Computed values

formula & symmetry & functional & longitudinal e_max [C/m²] & largest longitudinal piezoelectric modulus d [pC/N] & largest shear piezoelectric strain coefficient [pC/N] & magnitude of the hydrostatic piezoelectric coefficient dh [pC/N] & longitudinal piezoelectric g constant maximised over direction [mV m/N] & largest squared thickness coupling factor [%] \\
\hline
MgZnTi2O6 & R3 & r²SCAN & 0.36 & 2.5 & 4.8 & 0.8 & 12.7 & 0.2 \\
Y3Cu3Sb4 & I-43d & r²SCAN & 0.86 & 8.0 & 13.8 & 0.0 & 28.5 & 1.7 \\